DFT results

| formula | space group | system | theory | remark | result |
|---|---|---|---|---|---|
| Ga$_{4}$TaZr | P6/mmm | on the lattice of ZrScGa4 | DFT (r2SCAN) | - | ⟨d$_{NN}$⟩ 2.628 Å; avg. NN distance at the Ta site (14 neighbors) 2.982 Å |
| BrRhSe | P3m1 | - | BEEF-vdW | - | B$_{0}$ 23 GPa |
| Br$_{2}$ClRb$_{3}$ | P$\bar{3}$m1 | - | hybrid DFT (HSE06) | - | B$_{0}$ 13 GPa |
| HfTiS2Se2 | P-3m1 | +0.5% biaxial strain in the (0001) plane | r2SCAN+rVV10 | - | D(E) averaged from about 0.2 eV below to about 0.2 eV above E$_{F}$ 0.215 states/eV per atom |
| MoS$_{3}$SeW | - | sheet, +2% uniaxial strain in its plane, at right angles to a shortest lattice vector, other dimensions held | hybrid DFT (HSE06) | doubtful | electron affinity (EA) 4.30 eV |
| SSe$_{5}$Sn$_{2}$V | P3m1 | - | sX-LDA | - | magnetic moment per atom 0.15 μB/atom |
| Al$_{2}$Au$_{2}$Sr | P4/nmm | - | r2SCAN+SOC | - | ΔH$_{f}$ -0.73 eV per atom |
| O$_{8}$Si$_{3}$Sn | C2 | - | rigid-ion Morse (force field) | without LO-TO splitting | highest phonon wavenumber at q = 0 (without LO–TO splitting) 1057 cm⁻¹ |